According to r2SCAN on r2SCAN+rVV10 geometries, the adsorbed product of the step H2S → SH* + H* (H2S dissociates at a bond to H) on clean TiN(100) (adsorbed at an areal density of 0.86/nm²) (remark: the product may have lower forms) has a surface work function in the presence of the adsorbate of 3.77 eV.
According to r2SCAN on r2SCAN+rVV10 geometries, intact adsorbed CH2 on clean (110) surface of molybdenum (adsorbed at an areal density of 0.89/nm²) has a surface work function in the presence of the adsorbate of 4.43 eV.
At the r2SCAN on r2SCAN+rVV10 geometries level, the adsorbed product of the step H2O → OH* + H* (H2O dissociates at a bond to H) on clean (111) surface of platinum (adsorbed at an areal density of 0.94/nm²) (remark: the program warned about the relaxation's electronic state; the product may have lower forms) shows a surface work function in the presence of the adsorbate of 5.54 eV.